Crystal & Symmetry & Method & Remark & Magnetic moment [μ_B/atom] & measured \\
\hline
cubic Laves phase NbCo$_{2}$ & - & vdW-DF3-opt2 & - & 0.00 & - \\
C15 LuFe$_{2}$ & - & DFT-PBE & - & 1.01 & saturation moment per atom = 0.967 μB \\
VCl3 & R-3 & r2SCAN+D3 & in its own antiferromagnetic order & 0.00 & - \\
Mn$_{5}$Si$_{3}$O$_{12}$ & Ia-3d, cubic & DFT-HSE06 & - & 1.15 & - \\